Relaxed structures from a DFT study of Mo(PF3)6 adsorbed on Mo(110) precovered with 6.8 NH per nm²

They can include metastable forms and reference structures, such as a clean host or a free molecule. Learned potentials proposed many of the starting structures, and made any amorphous part.

A slab (F18H12Mo101N12P6), relaxed in rev-vdW-DF2 with the first 50 atoms held:
149
Lattice="13.6343 0 0 -4.5448 12.8545 0 0 0 30" pbc="T T F"
Mo 0 0 6
Mo 2.727 0 6
Mo 5.454 0 6
Mo 8.181 0 6
Mo 10.907 0 6
Mo -0.909 2.571 6
Mo 1.818 2.571 6
Mo 4.545 2.571 6
Mo 7.272 2.571 6
Mo 9.998 2.571 6
Mo -1.818 5.142 6
Mo 0.909 5.142 6
Mo 3.636 5.142 6
Mo 6.363 5.142 6
Mo 9.089 5.142 6
Mo -2.727 7.713 6
Mo 0 7.713 6
Mo 2.727 7.713 6
Mo 5.454 7.713 6
Mo 8.181 7.713 6
Mo -3.636 10.284 6
Mo -0.909 10.284 6
Mo 1.818 10.284 6
Mo 4.545 10.284 6
Mo 7.272 10.284 6
Mo 0.909 1.286 8.226
Mo 3.636 1.286 8.226
Mo 6.363 1.286 8.226
Mo 9.089 1.286 8.226
Mo 11.816 1.286 8.226
Mo 0 3.856 8.226
Mo 2.727 3.856 8.226
Mo 5.454 3.856 8.226
Mo 8.181 3.856 8.226
Mo 10.907 3.856 8.226
Mo -0.909 6.427 8.226
Mo 1.818 6.427 8.226
Mo 4.545 6.427 8.226
Mo 7.272 6.427 8.226
Mo 9.999 6.427 8.226
Mo -1.818 8.998 8.226
Mo 0.909 8.998 8.226
Mo 3.636 8.998 8.226
Mo 6.363 8.998 8.226
Mo 9.089 8.998 8.226
Mo -2.727 11.569 8.226
Mo 0 11.569 8.226
Mo 2.727 11.569 8.226
Mo 5.454 11.569 8.226
Mo 8.181 11.569 8.226
Mo 7.283 2.579 10.403
Mo 6.405 5.133 10.405
Mo 11.802 5.152 10.393
Mo -3.614 10.247 10.404
Mo -0.913 10.271 10.401
Mo 4.509 10.309 10.44
Mo 5.449 0.004 10.453
Mo 8.162 0.006 10.453
Mo 10.912 0.022 10.463
Mo -0.903 2.584 10.457
Mo 1.845 2.552 10.52
Mo 4.565 2.58 10.475
Mo 10.009 2.571 10.476
Mo 0.898 5.131 10.457
Mo 3.654 5.135 10.462
Mo 9.092 5.133 10.463
Mo -2.717 7.714 10.463
Mo 0.004 7.702 10.475
Mo 2.708 7.7 10.462
Mo 5.438 7.726 10.48
Mo 8.195 7.703 10.51
Mo 1.806 10.299 10.453
Mo 7.254 10.294 10.48
Mo -4.534 12.84 10.461
Mo -1.82 12.833 10.474
Mo 6.527 1.405 12.644
Mo 9.052 1.35 12.637
Mo -0.069 3.905 12.604
Mo 5.471 3.851 12.649
Mo 4.632 6.371 12.586
Mo 0.834 9.011 12.635
Mo 6.307 9.037 12.642
Mo -0.056 11.374 12.645
Mo 8.262 11.506 12.587
Mo -2.716 11.556 12.645
Mo 2.625 11.642 12.611
Mo 3.795 1.172 12.704
Mo 11.824 1.204 12.689
Mo 0.925 1.327 12.707
Mo 2.695 3.826 12.71
Mo 10.988 3.837 12.675
Mo 8.133 3.909 12.669
Mo 10.133 6.331 12.665
Mo -0.864 6.357 12.675
Mo 1.897 6.447 12.689
Mo 7.273 6.465 12.716
Mo -1.882 9.026 12.666
Mo 9.055 8.985 12.717
Mo 3.573 9.064 12.696
Mo 5.369 11.606 12.698
N 5.448 0.005 13.761
N 2.26 0.304 13.914
N 10.437 2.258 13.91
N 4.106 2.906 13.918
N 1.206 3.003 13.929
N 8.65 5.458 13.931
N 3.379 7.325 13.89
N 0.441 7.402 13.908
N 10.466 8.024 13.931
N 7.585 8.134 13.934
N 6.943 12.37 13.891
N 5.004 9.958 13.964
H 0.965 12.852 14.786
H 2.323 0.263 14.937
H 10.349 2.302 14.931
H 4.175 2.858 14.941
H 3.344 7.363 14.914
H 0.368 7.463 14.929
H 6.895 12.388 14.916
H 1.284 2.947 14.95
H 8.695 5.438 14.956
H 10.502 7.972 14.956
H 7.684 8.063 14.954
H 5.044 9.939 14.991
F -1.607 10.864 16.138
F 2.521 11.343 16.112
F 1.961 9.036 16.415
F -0.994 8.64 16.751
F 5.705 0.899 17.008
F 3.361 0.661 17.32
P 2.137 10.35 17.27
P -1.2 10.055 17.424
F 3.605 10.055 17.784
F -2.657 9.797 17.983
P 4.706 0.257 18.05
Mo 0.475 10.912 18.867
F 4.724 1.436 19.104
F 2 7.89 19.494
F 3.289 12.71 19.528
F -0.365 7.681 19.653
P 0.747 8.783 19.85
F -2.372 12.348 20.128
P 2.218 11.772 20.216
P -1.199 11.348 20.48
F 3.227 10.778 20.915
F -2.092 10.147 20.984
F 0.861 8.69 21.422
F 1.913 12.683 21.464
F -0.829 11.94 21.892

A slab (F18H12Mo101N12P6), relaxed in rev-vdW-DF2 with the first 50 atoms held:
149
Lattice="13.6343 0 0 -4.5448 12.8545 0 0 0 30" pbc="T T F"
Mo 0 0 6
Mo 2.727 0 6
Mo 5.454 0 6
Mo 8.181 0 6
Mo 10.907 0 6
Mo -0.909 2.571 6
Mo 1.818 2.571 6
Mo 4.545 2.571 6
Mo 7.272 2.571 6
Mo 9.998 2.571 6
Mo -1.818 5.142 6
Mo 0.909 5.142 6
Mo 3.636 5.142 6
Mo 6.363 5.142 6
Mo 9.089 5.142 6
Mo -2.727 7.713 6
Mo 0 7.713 6
Mo 2.727 7.713 6
Mo 5.454 7.713 6
Mo 8.181 7.713 6
Mo -3.636 10.284 6
Mo -0.909 10.284 6
Mo 1.818 10.284 6
Mo 4.545 10.284 6
Mo 7.272 10.284 6
Mo 0.909 1.286 8.226
Mo 3.636 1.286 8.226
Mo 6.363 1.286 8.226
Mo 9.089 1.286 8.226
Mo 11.816 1.286 8.226
Mo 0 3.856 8.226
Mo 2.727 3.856 8.226
Mo 5.454 3.856 8.226
Mo 8.181 3.856 8.226
Mo 10.907 3.856 8.226
Mo -0.909 6.427 8.226
Mo 1.818 6.427 8.226
Mo 4.545 6.427 8.226
Mo 7.272 6.427 8.226
Mo 9.999 6.427 8.226
Mo -1.818 8.998 8.226
Mo 0.909 8.998 8.226
Mo 3.636 8.998 8.226
Mo 6.363 8.998 8.226
Mo 9.089 8.998 8.226
Mo -2.727 11.569 8.226
Mo 0 11.569 8.226
Mo 2.727 11.569 8.226
Mo 5.454 11.569 8.226
Mo 8.181 11.569 8.226
Mo 7.282 2.579 10.403
Mo 6.404 5.133 10.405
Mo 11.802 5.152 10.394
Mo -3.614 10.247 10.405
Mo -0.913 10.271 10.403
Mo 4.509 10.309 10.441
Mo 5.449 0.004 10.455
Mo 8.161 0.006 10.453
Mo 10.912 0.022 10.462
Mo -0.903 2.584 10.456
Mo 1.845 2.551 10.518
Mo 4.566 2.579 10.475
Mo 10.009 2.572 10.475
Mo 0.899 5.131 10.456
Mo 3.654 5.136 10.46
Mo 9.091 5.132 10.462
Mo -2.717 7.714 10.462
Mo 0.003 7.702 10.476
Mo 2.707 7.701 10.462
Mo 5.438 7.726 10.48
Mo 8.196 7.702 10.51
Mo 1.805 10.299 10.453
Mo 7.254 10.294 10.481
Mo -4.534 12.84 10.462
Mo -1.819 12.832 10.475
Mo 9.049 1.346 12.632
Mo 6.525 1.402 12.65
Mo -0.071 3.905 12.604
Mo 5.472 3.851 12.649
Mo 4.631 6.371 12.587
Mo 0.837 9.015 12.634
Mo 6.309 9.036 12.643
Mo -0.057 11.376 12.65
Mo 8.262 11.507 12.588
Mo -2.716 11.554 12.649
Mo 2.625 11.641 12.612
Mo 3.797 1.171 12.706
Mo 11.822 1.204 12.689
Mo 0.924 1.323 12.701
Mo 2.698 3.829 12.702
Mo 10.988 3.837 12.675
Mo 8.133 3.906 12.67
Mo 10.133 6.331 12.662
Mo -0.864 6.357 12.675
Mo 1.897 6.448 12.687
Mo 7.273 6.464 12.717
Mo -1.882 9.026 12.67
Mo 9.056 8.984 12.717
Mo 3.573 9.066 12.699
Mo 5.369 11.605 12.698
N 5.454 0 13.771
N 2.262 0.304 13.915
N 10.429 2.257 13.904
N 4.104 2.908 13.915
N 1.214 3.003 13.918
N 8.651 5.455 13.931
N 3.376 7.326 13.89
N 0.444 7.408 13.903
N 10.467 8.018 13.931
N 7.587 8.132 13.934
N 6.943 12.371 13.892
N 5.007 9.957 13.963
H 0.951 12.825 14.799
H 2.323 0.255 14.938
H 10.326 2.294 14.923
H 1.337 2.897 14.927
H 4.17 2.864 14.939
H 3.336 7.364 14.915
H 0.375 7.475 14.924
H 6.886 12.393 14.916
H 8.694 5.431 14.956
H 10.5 7.987 14.957
H 7.687 8.061 14.953
H 5.028 9.942 14.989
F -1.33 5.971 16.164
F 0.251 1.476 16.531
F 10.64 4.284 16.482
F 1.496 5.62 16.528
F 11.544 1.554 16.961
F 2.38 3.456 16.994
P 11.71 5.085 17.32
P 12.903 1.892 17.691
P 1.494 4.564 17.695
F 10.721 6.17 17.913
F 13.012 0.561 18.537
F 2.644 5.216 18.565
Mo -0.492 3.956 18.843
F -0.024 7.316 19.142
F 2.019 1.861 19.81
F 9.858 4.032 19.872
P -0.336 6.017 19.99
F 10.794 1.877 20.237
P 11.267 3.381 20.159
P 0.893 2.814 20.38
F -1.598 6.569 20.762
F 0.727 6.248 21.128
F 0.249 1.792 21.397
F 1.787 3.603 21.409
F 11.321 3.667 21.711

A slab (F18H12Mo101N12P6), relaxed in rev-vdW-DF2 with the first 50 atoms held:
149
Lattice="13.6343 0 0 -4.5448 12.8545 0 0 0 30" pbc="T T F"
Mo 0 0 6
Mo 2.727 0 6
Mo 5.454 0 6
Mo 8.181 0 6
Mo 10.907 0 6
Mo -0.909 2.571 6
Mo 1.818 2.571 6
Mo 4.545 2.571 6
Mo 7.272 2.571 6
Mo 9.998 2.571 6
Mo -1.818 5.142 6
Mo 0.909 5.142 6
Mo 3.636 5.142 6
Mo 6.363 5.142 6
Mo 9.089 5.142 6
Mo -2.727 7.713 6
Mo 0 7.713 6
Mo 2.727 7.713 6
Mo 5.454 7.713 6
Mo 8.181 7.713 6
Mo -3.636 10.284 6
Mo -0.909 10.284 6
Mo 1.818 10.284 6
Mo 4.545 10.284 6
Mo 7.272 10.284 6
Mo 0.909 1.286 8.226
Mo 3.636 1.286 8.226
Mo 6.363 1.286 8.226
Mo 9.089 1.286 8.226
Mo 11.816 1.286 8.226
Mo 0 3.856 8.226
Mo 2.727 3.856 8.226
Mo 5.454 3.856 8.226
Mo 8.181 3.856 8.226
Mo 10.907 3.856 8.226
Mo -0.909 6.427 8.226
Mo 1.818 6.427 8.226
Mo 4.545 6.427 8.226
Mo 7.272 6.427 8.226
Mo 9.999 6.427 8.226
Mo -1.818 8.998 8.226
Mo 0.909 8.998 8.226
Mo 3.636 8.998 8.226
Mo 6.363 8.998 8.226
Mo 9.089 8.998 8.226
Mo -2.727 11.569 8.226
Mo 0 11.569 8.226
Mo 2.727 11.569 8.226
Mo 5.454 11.569 8.226
Mo 8.181 11.569 8.226
Mo 7.283 2.579 10.404
Mo 6.405 5.133 10.405
Mo 11.802 5.152 10.394
Mo -3.614 10.247 10.404
Mo -0.913 10.27 10.402
Mo 4.509 10.309 10.438
Mo 5.449 0.004 10.453
Mo 8.162 0.006 10.453
Mo 10.912 0.023 10.462
Mo -0.903 2.584 10.457
Mo 1.845 2.552 10.521
Mo 4.565 2.581 10.474
Mo 10.009 2.571 10.476
Mo 0.899 5.131 10.457
Mo 3.653 5.136 10.462
Mo 9.092 5.133 10.463
Mo -2.717 7.713 10.463
Mo 0.004 7.702 10.476
Mo 2.707 7.7 10.462
Mo 5.438 7.725 10.479
Mo 8.196 7.702 10.509
Mo 1.806 10.299 10.452
Mo 7.255 10.294 10.479
Mo -4.533 12.841 10.462
Mo -1.82 12.833 10.474
Mo 9.052 1.35 12.636
Mo 6.527 1.405 12.647
Mo -0.068 3.905 12.604
Mo 5.472 3.851 12.649
Mo 4.632 6.371 12.587
Mo 0.834 9.011 12.633
Mo 6.308 9.037 12.638
Mo -0.059 11.374 12.644
Mo 8.263 11.506 12.585
Mo -2.716 11.554 12.648
Mo 2.623 11.642 12.609
Mo 3.796 1.173 12.701
Mo 11.824 1.204 12.69
Mo 0.926 1.325 12.71
Mo 2.696 3.827 12.71
Mo 10.99 3.837 12.674
Mo 8.134 3.908 12.671
Mo 10.135 6.331 12.667
Mo -0.862 6.356 12.677
Mo 1.898 6.448 12.691
Mo 7.273 6.465 12.716
Mo -1.883 9.026 12.67
Mo 9.055 8.984 12.716
Mo 3.574 9.063 12.694
Mo 5.369 11.606 12.695
N 5.443 0.006 13.76
N 2.265 0.301 13.916
N 10.435 2.26 13.909
N 4.107 2.905 13.916
N 1.207 3.002 13.93
N 8.649 5.458 13.932
N 3.38 7.327 13.892
N 0.443 7.405 13.912
N 10.463 8.022 13.932
N 7.585 8.134 13.933
N 6.945 12.367 13.889
N 5.008 9.955 13.959
H 0.927 12.849 14.787
H 2.335 0.252 14.939
H 10.343 2.308 14.93
H 4.179 2.853 14.94
H 3.347 7.367 14.917
H 0.373 7.468 14.934
H 6.901 12.376 14.913
H 1.284 2.948 14.951
H 8.694 5.44 14.957
H 10.496 7.986 14.957
H 7.682 8.065 14.952
H 5.05 9.934 14.985
F 2.654 11.108 15.773
F 8.757 1.029 16.671
F 0.556 10.695 16.835
F 5.454 11.866 16.917
F 5.395 0.937 17.028
F 2.325 9.121 17.052
P 2.096 10.678 17.182
P 4.557 12.832 17.795
P 5.968 0.816 18.501
F 10.275 0.773 18.484
F 6.558 2.277 18.61
F 4.847 9.122 18.611
Mo 2.83 11.862 19.092
F 4.617 1.075 19.271
P 4.381 10.18 19.684
F 0.962 9.185 20.051
F 5.816 10.632 20.169
F -0.368 11.151 20.163
P 1.145 10.733 20.307
F 4.067 9.175 20.86
P 7.941 0.217 21.044
F 8.895 1.47 20.979
F 6.766 0.89 21.859
F 1.207 10.678 21.884
F 4.093 12.33 22.252

A slab (F18H12Mo101N12P6), relaxed in rev-vdW-DF2 with the first 50 atoms held:
149
Lattice="13.6343 0 0 -4.5448 12.8545 0 0 0 30" pbc="T T F"
Mo 0 0 6
Mo 2.727 0 6
Mo 5.454 0 6
Mo 8.181 0 6
Mo 10.907 0 6
Mo -0.909 2.571 6
Mo 1.818 2.571 6
Mo 4.545 2.571 6
Mo 7.272 2.571 6
Mo 9.998 2.571 6
Mo -1.818 5.142 6
Mo 0.909 5.142 6
Mo 3.636 5.142 6
Mo 6.363 5.142 6
Mo 9.089 5.142 6
Mo -2.727 7.713 6
Mo 0 7.713 6
Mo 2.727 7.713 6
Mo 5.454 7.713 6
Mo 8.181 7.713 6
Mo -3.636 10.284 6
Mo -0.909 10.284 6
Mo 1.818 10.284 6
Mo 4.545 10.284 6
Mo 7.272 10.284 6
Mo 0.909 1.286 8.226
Mo 3.636 1.286 8.226
Mo 6.363 1.286 8.226
Mo 9.089 1.286 8.226
Mo 11.816 1.286 8.226
Mo 0 3.856 8.226
Mo 2.727 3.856 8.226
Mo 5.454 3.856 8.226
Mo 8.181 3.856 8.226
Mo 10.907 3.856 8.226
Mo -0.909 6.427 8.226
Mo 1.818 6.427 8.226
Mo 4.545 6.427 8.226
Mo 7.272 6.427 8.226
Mo 9.999 6.427 8.226
Mo -1.818 8.998 8.226
Mo 0.909 8.998 8.226
Mo 3.636 8.998 8.226
Mo 6.363 8.998 8.226
Mo 9.089 8.998 8.226
Mo -2.727 11.569 8.226
Mo 0 11.569 8.226
Mo 2.727 11.569 8.226
Mo 5.454 11.569 8.226
Mo 8.181 11.569 8.226
Mo 7.282 2.579 10.404
Mo 6.405 5.133 10.405
Mo 11.802 5.152 10.394
Mo -3.614 10.247 10.403
Mo -0.912 10.271 10.402
Mo 4.508 10.309 10.44
Mo 5.449 0.004 10.455
Mo 8.161 0.007 10.453
Mo 10.911 0.023 10.461
Mo -0.903 2.585 10.457
Mo 1.845 2.552 10.52
Mo 4.566 2.58 10.475
Mo 10.009 2.571 10.477
Mo 0.898 5.132 10.457
Mo 3.654 5.136 10.461
Mo 9.092 5.132 10.463
Mo -2.717 7.714 10.463
Mo 0.003 7.703 10.476
Mo 2.707 7.701 10.463
Mo 5.438 7.726 10.48
Mo 8.195 7.702 10.51
Mo 1.805 10.299 10.454
Mo 7.254 10.294 10.479
Mo -4.534 12.841 10.461
Mo -1.819 12.832 10.473
Mo 9.051 1.349 12.637
Mo -0.07 3.905 12.604
Mo 5.472 3.851 12.649
Mo 4.632 6.371 12.586
Mo 0.835 9.013 12.637
Mo 6.308 9.037 12.642
Mo -0.057 11.376 12.649
Mo 8.261 11.505 12.584
Mo -2.716 11.555 12.64
Mo 2.623 11.641 12.614
Mo 3.8 1.174 12.703
Mo 11.822 1.204 12.689
Mo 0.926 1.327 12.706
Mo 6.528 1.403 12.651
Mo 2.696 3.829 12.708
Mo 10.988 3.836 12.677
Mo 8.133 3.908 12.67
Mo 10.134 6.332 12.666
Mo -0.864 6.357 12.675
Mo 1.897 6.447 12.689
Mo 7.273 6.465 12.717
Mo -1.883 9.025 12.666
Mo 9.053 8.985 12.715
Mo 3.571 9.066 12.698
Mo 5.365 11.605 12.693
N 5.45 0.001 13.772
N 2.265 0.302 13.907
N 10.437 2.256 13.912
N 4.105 2.908 13.917
N 1.21 3.006 13.925
N 8.651 5.457 13.931
N 3.379 7.327 13.89
N 0.442 7.402 13.91
N 10.463 8.026 13.932
N 7.586 8.134 13.935
N 6.939 12.368 13.884
N 5.007 9.958 13.961
H 0.941 12.826 14.8
H 2.36 0.247 14.926
H 10.341 2.296 14.934
H 4.171 2.863 14.94
H 1.293 2.951 14.945
H 3.345 7.365 14.915
H 0.371 7.472 14.931
H 6.858 12.38 14.906
H 8.696 5.439 14.957
H 10.502 7.973 14.957
H 7.682 8.064 14.955
H 5.029 9.945 14.988
F -2.832 10.701 16.13
F -0.226 1.23 16.154
F 8.422 10.597 16.357
F -0.993 12.732 17.073
F 11.467 0.373 17.223
F 2.464 1.974 17.341
P 9.711 10.718 17.259
P 12.917 0.871 17.608
F 9.81 9.193 17.673
P 2.595 0.594 18.108
F 12.522 2.329 18.069
Mo -3.872 12.369 18.962
F 3.707 1.039 19.139
F -1.225 10.277 19.369
F 7.419 9.909 19.548
P 7.895 11.348 19.99
F 6.489 12.06 19.951
P -2.414 10.95 20.165
F 1.21 2.58 20.413
P 0.584 1.152 20.666
F -2.974 9.642 20.849
F 12.8 1.633 21.168
F -1.574 11.491 21.383
F 7.954 11.084 21.546
F 1.226 0.88 22.079

A slab (F18H12Mo101N12P6), relaxed in rev-vdW-DF2 with the first 50 atoms held:
149
Lattice="13.6343 0 0 -4.5448 12.8545 0 0 0 30" pbc="T T F"
Mo 0 0 6
Mo 2.727 0 6
Mo 5.454 0 6
Mo 8.181 0 6
Mo 10.907 0 6
Mo -0.909 2.571 6
Mo 1.818 2.571 6
Mo 4.545 2.571 6
Mo 7.272 2.571 6
Mo 9.998 2.571 6
Mo -1.818 5.142 6
Mo 0.909 5.142 6
Mo 3.636 5.142 6
Mo 6.363 5.142 6
Mo 9.089 5.142 6
Mo -2.727 7.713 6
Mo 0 7.713 6
Mo 2.727 7.713 6
Mo 5.454 7.713 6
Mo 8.181 7.713 6
Mo -3.636 10.284 6
Mo -0.909 10.284 6
Mo 1.818 10.284 6
Mo 4.545 10.284 6
Mo 7.272 10.284 6
Mo 0.909 1.286 8.226
Mo 3.636 1.286 8.226
Mo 6.363 1.286 8.226
Mo 9.089 1.286 8.226
Mo 11.816 1.286 8.226
Mo 0 3.856 8.226
Mo 2.727 3.856 8.226
Mo 5.454 3.856 8.226
Mo 8.181 3.856 8.226
Mo 10.907 3.856 8.226
Mo -0.909 6.427 8.226
Mo 1.818 6.427 8.226
Mo 4.545 6.427 8.226
Mo 7.272 6.427 8.226
Mo 9.999 6.427 8.226
Mo -1.818 8.998 8.226
Mo 0.909 8.998 8.226
Mo 3.636 8.998 8.226
Mo 6.363 8.998 8.226
Mo 9.089 8.998 8.226
Mo -2.727 11.569 8.226
Mo 0 11.569 8.226
Mo 2.727 11.569 8.226
Mo 5.454 11.569 8.226
Mo 8.181 11.569 8.226
Mo 7.283 2.579 10.403
Mo 6.405 5.133 10.405
Mo 11.802 5.152 10.393
Mo -3.614 10.247 10.405
Mo -0.913 10.271 10.402
Mo 4.509 10.309 10.44
Mo 5.449 0.004 10.453
Mo 8.162 0.006 10.453
Mo 10.912 0.022 10.463
Mo -0.903 2.584 10.457
Mo 1.845 2.552 10.52
Mo 4.565 2.58 10.475
Mo 10.009 2.571 10.476
Mo 0.898 5.131 10.457
Mo 3.654 5.135 10.462
Mo 9.092 5.133 10.463
Mo -2.717 7.714 10.463
Mo 0.004 7.702 10.475
Mo 2.707 7.7 10.462
Mo 5.438 7.726 10.48
Mo 8.195 7.703 10.51
Mo 1.805 10.299 10.453
Mo 7.254 10.294 10.48
Mo -4.534 12.84 10.461
Mo -1.82 12.833 10.474
Mo 6.527 1.405 12.644
Mo 9.052 1.35 12.636
Mo -0.069 3.905 12.604
Mo 5.471 3.851 12.649
Mo 4.632 6.371 12.586
Mo 0.834 9.011 12.636
Mo 6.307 9.037 12.642
Mo -0.056 11.373 12.647
Mo 8.261 11.506 12.587
Mo -2.717 11.555 12.645
Mo 2.625 11.641 12.611
Mo 3.796 1.171 12.704
Mo 11.823 1.205 12.689
Mo 0.925 1.327 12.707
Mo 2.695 3.826 12.71
Mo 10.988 3.837 12.675
Mo 8.133 3.909 12.669
Mo 10.134 6.332 12.665
Mo -0.863 6.357 12.674
Mo 1.897 6.447 12.688
Mo 7.273 6.465 12.716
Mo -1.882 9.025 12.666
Mo 9.054 8.985 12.717
Mo 3.573 9.064 12.696
Mo 5.368 11.606 12.698
N 5.45 0.004 13.761
N 2.26 0.304 13.912
N 10.437 2.258 13.91
N 4.106 2.907 13.917
N 1.207 3.003 13.929
N 8.65 5.458 13.931
N 3.379 7.325 13.89
N 0.442 7.401 13.908
N 10.464 8.023 13.931
N 7.585 8.134 13.934
N 6.943 12.37 13.891
N 5.004 9.958 13.964
H 0.97 12.851 14.786
H 2.325 0.262 14.935
H 10.348 2.302 14.931
H 1.284 2.947 14.95
H 4.174 2.858 14.941
H 3.343 7.363 14.914
H 0.369 7.462 14.929
H 6.894 12.389 14.915
H 8.695 5.438 14.956
H 10.5 7.973 14.956
H 7.684 8.063 14.954
H 5.041 9.94 14.991
F 2.496 11.262 16.103
F -1.784 10.882 16.195
F 1.93 8.966 16.468
F -1.008 8.677 16.681
F 5.81 0.88 17.006
F 3.446 0.69 17.171
P 2.097 10.306 17.286
P -1.261 10.049 17.421
F 3.559 10.024 17.824
P 4.734 0.266 17.986
F -2.668 9.678 18.042
Mo 0.421 10.928 18.847
F 4.708 1.454 19.031
F 1.869 7.889 19.553
F 3.237 12.71 19.56
F -0.502 7.732 19.691
P 0.631 8.815 19.878
F -2.517 12.318 19.896
P 2.159 11.759 20.219
P -1.285 11.462 20.396
F 3.161 10.744 20.896
F -2.103 10.29 21.068
F 0.726 8.751 21.453
F 1.853 12.638 21.489
F -0.975 12.281 21.705
